First-principles data

ScAsS2 in C2/c by HSE06 => density of states within about 0.2 eV of the Fermi level 0.231 states/eV per atom
OsSi4Sb4 in P1 by PBE0+SOC => calculated smallest direct gap 2.142 eV
Ni4Sn5Ge3 in P-43m, +2.4% axial strain in the [001] direction by HSE06 (remark: without LO-TO splitting) => highest zone-center phonon 216 cm-1
Co2NiGa in F-43m by PBEsol (remark: without LO-TO splitting) => highest zone-center phonon 260 cm-1
Ba3Cr2S6 in I4/mmm by PBEsol => volume 24.0 Å³/atom
InGa2SbN4 in R3m by SevenNet-l3i5 (machine-learned potential) => lowest optical phonon at the zone centre (negative if imaginary) 30.59 cm⁻¹
MgNb2Si2 in P4/mbm, lattice fixed to that of MgMo2Si2 by SOGGA => calculated band gap 0.00 eV
Ge3N2 in R-3m by PET-OMat-S (machine-learned potential) (remark: without LO-TO splitting) => highest zone-center phonon 518 cm-1
BaInAlGe2 in P3m1 by PBEsol => formation energy -0.36 eV/atom
CaPtH2 in R-3m by DSH => calculated smallest direct gap 1.579 eV
stannite Cu2CdSiTe4 in I-42m, (001)-plane biaxial strain: +0.5% by r2SCAN => calculated band gap 0.69 eV
CoAgTe4 in P2/m by SevenNet-l3i5 (machine-learned potential) => bulk modulus 38 GPa
MgLaSn in I4/mmm by SevenNet-l3i5 (machine-learned potential) => shear modulus (Hill average) 17.93 GPa, Young's modulus (Hill average) 48.00 GPa, elastic constant C11 78.49 GPa, elastic constant C12 47.78 GPa, elastic constant C13 30.88 GPa, elastic constant C33 73.03 GPa
LaPdZnPb2 in I-4m2 by r2SCAN => volume 24.8 Å³/atom
Al3As2Sb in P3m1 by r2SCAN => calculated smallest direct gap 1.176 eV
AgLuZn in P-62m by r2SCAN => elastic constant C44 55.45 GPa, Poisson's ratio (Hill average) 0.310, longitudinal speed of sound in a polycrystal 3.721 km/s, transverse speed of sound in a polycrystal 1.954 km/s, elastic Debye temperature 241.9 K
Ti6MoW3Al2 in I4mm by r²SCAN+SOC => density of states within about 0.4 eV of the Fermi level 0.936 states/eV per atom, energy of mixing from Ti3Mo2Al and Ti3W2Al in the P4/mmm structure 0.936 meV/atom
AgTlSe2 in R-3m, +2.4% biaxial strain in the (11-20) plane by r2SCAN => lowest optical phonon at the zone centre (negative if imaginary) 29.70 cm⁻¹
Hf3ZrTi2N6 in P-6m2 by MACE-MPA-0 (machine-learned potential) => bulk modulus 255 GPa
K2ZrTeO6 in Fm-3m by HSE06 => calculated band gap 4.11 eV
Sc3C in R-3c, lattice fixed to that of Sc3O by r2SCAN (remark: doubtful) => resistivity at 300 K 226.4 μΩ cm
In2AsSb in R-3m by PBEsol => density of states within about 0.2 eV of the Fermi level 0.514 states/eV per atom, mean Fermi velocity 8.272 10⁵ m/s, shear modulus (Hill average) 23.73 GPa, Young's modulus (Hill average) 63.21 GPa, elastic constant C11 93.60 GPa, elastic constant C12 41.97 GPa
NaScIn2Cl6 in R3 by PBEsol => formation energy -1.58 eV/atom
HfWS2Te2 in P3m1 by r2SCAN (remark: doubtful: it includes the strain energy of another functional's geometry) => formation energy -0.72 eV/atom